reaction Mo(EtCp)2* + O* → Mo(cyclo[C(CHCH3)CHCHCHCH])(EtCp)* + OH* on Mo(110)
functional: rev-vdW-DF2
remark: this method missed its lab check; the barrier may be too low, as DFT didn't follow the whole path
activation energy Ea (reference: reactants adsorbed separately): 2.01 eV

rutile TiO2 supercell (16 formula units) containing 1 oxygen vacancy and 2 Al substituting for Ti, lowest-energy arrangement considered, (101) film with in-plane lattice parameters fixed to those of MoO2, SG P1, axes as in ideal rutile
functional: LDA
remark: not checked against measurements; the rutile cell can't hold a distortion that may lower it; for one orientation of the dopants
a: 4.583 Å
cell length b: 4.814 Å
unit cell parameter c: 2.881 Å
Vf.u.: 31.72 Å³
largest departure of a unit-cell angle from 90°: 3.2 degrees